Calculated properties

compound  theory  result
a Σ11(113) grain boundary in Mo with C in hole 1  PET-MAD (a learned potential)  segregation energy per defect -2.41 eV; boundary energy 0.599 J/m²; excess volume 0.277 Å
Σ13(510) grain boundary in molybdenum with sulfur occupying interstitial position 1 and oxygen occupying interstitial position 2  r²SCAN  segregation energy per defect -2.83 eV; boundary energy -1.62 J/m²; excess volume 0.748 Å; specific resistance 1.045 fΩ m²
O adsorbed on monolayer Re on Pd/Cu(111) under +4.2% strain  PET-MAD (a learned potential)  O adsorption energy at 1/4 ML -4.25 eV; O adsorption energy from 1/4 to 1/2 ML -4.06 eV; O adsorption energy from 1/2 to 1 ML -3.74 eV; upright O vibration at 1/4 ML 569 cm⁻¹
oxygen on W(110), after 2 L of O2 at 600 K  the mean of r²SCAN and BEEF-vdW  adsorption energy of the last O atoms -4.15 eV; mean O adsorption energy -4.09 eV
Σ9(114) grain boundary in Cu with S at interstitial site 1, O at interstitial site 2 and O at the tight substitutional site  PET-MAD (a learned potential)  segregation energy per defect -0.186 eV; boundary energy 0.355 J/m²; excess volume 1.46 Å
As for Si in plane 2 (site 1, with 4 Si as neighbours) at a contact of amorphous Ti0.50Si0.50 on Si, wide sample 7  PET-MAD (a learned potential, unrelaxed)  segregation energy from the bulk -0.0677 eV
Ge hopping along O-Si⁴⁺-O in amorphous SiO2, model G (around 77: Si-O-Si 133° and 142°)  HSE06 (VASP, on a learned potential's structure)  energy change in the hop 0.254 eV; migration barrier 1.90 eV
oxygen on Pt(111)  r²SCAN (VASP, free layers: 2, k points: 12, layers: 4, spin orbit: False)  O adsorption energy at 1/4 ML -1.21 eV; change in work function at 1/4 ML 0.06 eV